r2SCAN gives interstitial O near the interface of SiO2 on 4H-SiC(1-100) (0.0 Å into the 4H-SiC from interface 2, bonded to 1 C + 1 Si at charge +1, bonded to 2 Si at charge -2) (remark: one site in one model; a metastable level in HSE06; its rebonding leaves an atom further out short of a bond; its depth differs with its charge; the same calculation in HSE06 missed its lab check) a (0/-1) charge transition level above the VBM of 4H-SiC of 2.37 eV. binary-encounter-Bethe (BEB) theory on G0W0 levels//ωB97X-D3(BJ) gives gaseous GaMe(OSiH3) (name: methyl(siloxo)gallium) (remark: not checked against measurements) a total ionization cross section at an incident electron energy of 8 eV of 0.00199 Å², a total ionization cross section at an incident electron energy of 10 eV of 0.228 Å², a total ionization cross section at an incident electron energy of 12 eV of 0.625 Å², a total ionization cross section at an incident electron energy of 15 eV of 1.97 Å², a total ionization cross section at an incident electron energy of 20 eV of 4.84 Å² and a total ionization cross section at an incident electron energy of 30 eV of 8.68 Å². r2SCAN predicts that an In atom (bonded to 6 O; 3.67 Å from the defect) at an O vacancy with one H 3.3 Å away (charge -1; as H on metal; the missing O was bonded to 3 In and 1 Zn; the metals nearest to the vacant site are In at 1.8 Å, In at 1.9 Å, In at 2.0 Å, In at 3.4 Å and In at 3.5 Å) in a-InZnO (In:Zn = 2:1) (remark: not checked against measurements; a learned potential made the glass; metals trap two of the electrons, and in HSE06 such forms are almost never as stable as charge +1; without the cell's charged background, about 0.2 eV higher per unit of positive charge; with the core hole its sign may differ) has an initial-state In 1s core-level shift (CLS) from the mean In binding energy in the defect-free film of 0.34 eV and an In 1s BE shift (initial state only, same atom, defective minus pristine) of -0.12 eV. r2SCAN predicts that a trivalent germanium center (three Ge-Ge back bonds) plus added fluorine near the (001) Ge/GeO₂ boundary (z = 1.5 Å into Ge, with z = 0 at interface 2) (remark: one site in one model; the site was built around H, so may be tight; a lower structure may be missing; not checked against measurements) has a binding energy of F relative to a free F atom (positive if bound), charge state 0 before and after binding of 4.72 eV, an E_bind (isolated F atom reference, EF = E_VBM(Ge), > 0 if bound) of 4.55 eV, a dissociation energy to release a free F atom with the Fermi level at midgap of Ge (positive if bound) of 4.42 eV and a binding energy Eb with respect to a free F atom (EF at the Ge CBM, Eb > 0 if bound) of 4.29 eV. harmonic transition-state theory on r2SCAN+rVV10//rev-vdW-DF2 gives the reaction Ni(iPr-dad)* → Ni(CH3CH(CH3)NCHCHNC(CH3)CH3)* + H* on Al-terminated Ni2Al3(10-11) (iPr-dad: 1,4-diisopropyl-1,4-diazabutadiene) (remark: the same calculation in rev-vdW-DF2 missed its lab check on barriers) a 200 °C forward rate constant, log10(k/s⁻¹) of 5.6, a 300 °C forward rate constant, log10(k/s⁻¹) of 6.9, a 400 °C forward rate constant, log10(k/s⁻¹) of 7.9 and a log10 of the reverse rate coefficient in s⁻¹ per surface site at 300 °C, for unit coverages of the reacting species of 6.7. rev-vdW-DF2//r2SCAN+rVV10 gives the reaction O-H* + Sn(iPr)(NMe2)3 → O-Sn(iPr)(NMe2)2* + HNMe2 (first ligand exchange) on OH-terminated amorphous InGaZnO₄ (6.9 OH nm⁻²) (slab area 1.16 nm² per cell) (remark: r2SCAN+rVV10 missed its lab check on barriers; a barrierless path may exist; one patch of a glass that a learned potential made) an activation energy Ea measured from the adsorbed state of 0.14 eV, a transition state energy ETS referenced to the non-interacting reactants of -1.31 eV, an Ea,rev (from adsorbed products) of 0.71 eV and an overall barrier for reaction and desorption, taken as the largest uphill energy difference from any earlier to any later state of 0.52 eV. r2SCAN+rVV10//rev-vdW-DF2 gives the reaction Ti(N(CH3)2)3(Cp)* → Ti(cyclo[CCHCHCHCH])(N(CH3)2)3* + H* on Si-terminated C54-TiSi2(111) precovered with 17.6 Ti per nm² (1.82 nm² cell) (remark: the same calculation in rev-vdW-DF2 missed its lab check on clean surfaces' barriers; the program warned about an electronic state; the clean surface was searched harder than the layer; it binds differently on the clean surface) a difference in gas-referenced transition-state energy between the covered and clean surfaces (covered − clean) of -3.43 eV. PBE0-D3(BJ)//ωB97X-D3(BJ) gives an intermediate of the gas-phase reaction Ru(EtCp)(dmpd) + Si(NH2)4 → Ru(EtCp)(NH2) + Si(NH2)3(CH(C(CH2)(CH3))2) (singlet, with both the old and the new bonds; second reactant: a molecular model of an amino group; surface modeled: silicon nitride; dmpd: 2,4-dimethylpentadienyl) (remark: not checked against measurements) a relative enthalpy at 298 K (vs. separated reactants) of 102.2 kJ mol⁻¹. RPBE ΔSCF on r2SCAN+rVV10 geometries predicts that a surface Ru atom (bonded to O and 9 Ru, and to Br of the adsorbate; 1.1 Å below the adsorbate-free surface's top heavy atom; one of 2 alike) beside intact adsorbed TiBr4 on (2×2)-O_hcp/Ru(0001) at θ_O = 0.25 (adsorbed at an areal density of 0.99/nm²) (remark: its lab check passed, but had no case like this; partly dissociated, with a bond stretched by over 18%; at best metastable, as a reacted form is lower; a bond of the surface opens) has a BE(Ru 3d5/2) relative to the Fermi edge with single-line experimental calibration of 280.09 eV and a Ru 3d5/2 core-level shift with respect to the substrate line of 0.10 eV. r2SCAN ΔSCF on r2SCAN+rVV10 geometries predicts that a Ti atom (bonded to 4 O) of intact adsorbed Ti(OiPr)4 on clean Cu(111) surface (adsorbed at an areal density of 0.67/nm²) (remark: its lab check passed, but had no case like this; its calibration, in a metal, may not carry over; less sure for a transition metal in a compound) has a BE(Ti 2p3/2) relative to the Fermi edge with single-line experimental calibration of 456.39 eV. PBE0-D3(BJ)//ωB97X-D3(BJ) predicts that the gas-phase product complex Hf(N(CH₃)₂)I3·Al(N(CH₃)₂)2I from the ligand exchange HfI₄ + Al(N(CH₃)₂)3 (S = 0) (remark: not checked against measurements) has a relative enthalpy at 298 K (vs. separated reactants) of -188.0 kJ mol⁻¹. rev-vdW-DF2 gives an ordered monolayer of the phosphonic acid C4H11O3P (R-PO(OH)2 → RPO3* + H2, R = butyl) on bare Ta(110) surface (areal density 4.35 nm⁻², 1-molecule supercell) (remark: this kind of calculation missed its lab check; such tilts were far too large) a chain tilt angle from the surface normal of 42 degrees.